Task: estimate the DFT (r2SCAN) result for Hf4InC3 in P63/mmc.
Answer: RMS Fermi velocity vF,rms 5.92 10⁵ m/s, plasma frequency along the a axis 3.85 eV, intraband plasma frequency for b-axis polarisation 3.85 eV and ωp,c 1.70 eV

Task: estimate the DFT (r2SCAN) result for a (141) slab of ordered Rb₁.₅Na₀.₅Te in Ibam (remark: perhaps lowered by a distortion).
Answer: surface formation energy 0.23 J/m^2